Calculated properties

tetragonal Pd2NiAu in No. 123 by r²SCAN → DOS near E_F (about ±0.4 eV) 0.759 states/eV per atom, DOS spin polarization near E_F -63.84 %, largest atomic spin magnetic moment 1.105 μB